- RhIr2Pt (space group R3m): r2SCAN mean atoms-in-molecules (AIM) basin volume for Rh 13.6 Å^3, mean atoms-in-molecules (AIM) basin volume for Ir 14.3 Å^3, mean atoms-in-molecules (AIM) basin volume for Pt 15.2 Å^3
- Cu4P (space group I-42m): r2SCAN mean atoms-in-molecules (AIM) basin volume for Cu 12.3 Å^3, mean atoms-in-molecules (AIM) basin volume for P 14.9 Å^3
- U₆Fe₁₆Si₇ (space group #225): r2SCAN mean atoms-in-molecules (AIM) basin volume for U 21.0 Å^3, mean atoms-in-molecules (AIM) basin volume for Fe 12.0 Å^3, mean atoms-in-molecules (AIM) basin volume for Si 14.8 Å^3
- C₁₀H₁₄Cl₄ (space group #4): r2SCAN+rVV10 mean atoms-in-molecules (AIM) basin volume for C 8.4 Å^3, mean atoms-in-molecules (AIM) basin volume for H 6.3 Å^3, mean atoms-in-molecules (AIM) basin volume for Cl 29.4 Å^3
- CaPd₃As₂ (space group #12): r2SCAN mean atoms-in-molecules (AIM) basin volume for Ca 13.6 Å^3, mean atoms-in-molecules (AIM) basin volume for Pd 18.5 Å^3, mean atoms-in-molecules (AIM) basin volume for As 19.5 Å^3
- MoRh2Pt2 (space group C2/m): r2SCAN mean atoms-in-molecules (AIM) basin volume for Mo 12.3 Å^3, mean atoms-in-molecules (AIM) basin volume for Rh 14.1 Å^3, mean atoms-in-molecules (AIM) basin volume for Pt 16.3 Å^3
- Sc3Co2Ga9 (space group Immm): r2SCAN mean atoms-in-molecules (AIM) basin volume for Sc 11.7 Å^3, mean atoms-in-molecules (AIM) basin volume for Co 14.2 Å^3, mean atoms-in-molecules (AIM) basin volume for Ga 17.4 Å^3
- Y4B3C4 (space group P-1): r2SCAN mean atoms-in-molecules (AIM) basin volume for Y 14.0 Å^3, mean atoms-in-molecules (AIM) basin volume for B 8.3 Å^3, mean atoms-in-molecules (AIM) basin volume for C 18.1 Å^3
- RuRh₂Pt (space group #119): r2SCAN mean atoms-in-molecules (AIM) basin volume for Ru 13.4 Å^3, mean atoms-in-molecules (AIM) basin volume for Rh 13.5 Å^3, mean atoms-in-molecules (AIM) basin volume for Pt 15.7 Å^3
- RhZn2In (space group I4/mmm): r2SCAN mean atoms-in-molecules (AIM) basin volume for Rh 18.7 Å^3, mean atoms-in-molecules (AIM) basin volume for Zn 13.5 Å^3, mean atoms-in-molecules (AIM) basin volume for In 15.9 Å^3
- MgZr (space group #59): r2SCAN mean atoms-in-molecules (AIM) basin volume for Mg 15.2 Å^3, mean atoms-in-molecules (AIM) basin volume for Zr 30.9 Å^3
- SrYCuS₃ (space group #11): r2SCAN mean atoms-in-molecules (AIM) basin volume for Sr 18.8 Å^3, mean atoms-in-molecules (AIM) basin volume for Y 14.2 Å^3, mean atoms-in-molecules (AIM) basin volume for Cu 12.9 Å^3, mean atoms-in-molecules (AIM) basin volume for S 29.8 Å^3
- TbPdSb₂ (space group #129): r2SCAN mean atoms-in-molecules (AIM) basin volume for Tb 17.7 Å^3, mean atoms-in-molecules (AIM) basin volume for Pd 19.3 Å^3, mean atoms-in-molecules (AIM) basin volume for Sb 28.5 Å^3
- C15 UOs₂: r2SCAN mean atoms-in-molecules (AIM) basin volume for U 18.2 Å^3, mean atoms-in-molecules (AIM) basin volume for Os 17.5 Å^3
- Ag2Au6Sn (space group C2/m): r2SCAN mean atoms-in-molecules (AIM) basin volume for Ag 15.9 Å^3, mean atoms-in-molecules (AIM) basin volume for Au 19.3 Å^3, mean atoms-in-molecules (AIM) basin volume for Sn 16.9 Å^3
- C4H4KN3O5 (space group P21/c): r2SCAN+rVV10 mean atoms-in-molecules (AIM) basin volume for K 19.9 Å^3, mean atoms-in-molecules (AIM) basin volume for C 6.0 Å^3, mean atoms-in-molecules (AIM) basin volume for O 17.8 Å^3, mean atoms-in-molecules (AIM) basin volume for N 12.3 Å^3, mean atoms-in-molecules (AIM) basin volume for H 1.8 Å^3
- Na4Cr3VSe8 (space group R-3m): r2SCAN mean atoms-in-molecules (AIM) basin volume for Na 9.4 Å^3, mean atoms-in-molecules (AIM) basin volume for Cr 10.9 Å^3, mean atoms-in-molecules (AIM) basin volume for V 10.9 Å^3, mean atoms-in-molecules (AIM) basin volume for Se 31.5 Å^3
- Ba₂TaO₄ (space group #139): r2SCAN mean atoms-in-molecules (AIM) basin volume for Ba 23.9 Å^3, mean atoms-in-molecules (AIM) basin volume for Ta 9.8 Å^3, mean atoms-in-molecules (AIM) basin volume for O 13.6 Å^3
- Sm₂Cr₂Fe₁₅ (space group #166): r2SCAN mean atoms-in-molecules (AIM) basin volume for Sm 17.4 Å^3, mean atoms-in-molecules (AIM) basin volume for Cr 11.9 Å^3, mean atoms-in-molecules (AIM) basin volume for Fe 13.7 Å^3
- SnIBr (space group #156): r2SCAN+rVV10 mean atoms-in-molecules (AIM) basin volume for Sn 24.5 Å^3, mean atoms-in-molecules (AIM) basin volume for I 47.1 Å^3, mean atoms-in-molecules (AIM) basin volume for Br 39.0 Å^3
- Y4Au9Al13 (space group P-6m2): r2SCAN mean atoms-in-molecules (AIM) basin volume for Y 16.3 Å^3, mean atoms-in-molecules (AIM) basin volume for Au 34.3 Å^3, mean atoms-in-molecules (AIM) basin volume for Al 8.5 Å^3
- Pd₂Pt₂Sn (space group #12): r2SCAN mean atoms-in-molecules (AIM) basin volume for Pd 15.1 Å^3, mean atoms-in-molecules (AIM) basin volume for Pt 17.6 Å^3, mean atoms-in-molecules (AIM) basin volume for Sn 14.4 Å^3
- Zn₃MnO₄ (space group #31): r2SCAN+U mean atoms-in-molecules (AIM) basin volume for Zn 10.6 Å^3, mean atoms-in-molecules (AIM) basin volume for Mn 11.8 Å^3, mean atoms-in-molecules (AIM) basin volume for O 13.5 Å^3
- ScRuCuIn (space group #47): r2SCAN mean atoms-in-molecules (AIM) basin volume for Sc 10.3 Å^3, mean atoms-in-molecules (AIM) basin volume for Ru 21.1 Å^3, mean atoms-in-molecules (AIM) basin volume for Cu 16.0 Å^3, mean atoms-in-molecules (AIM) basin volume for In 17.7 Å^3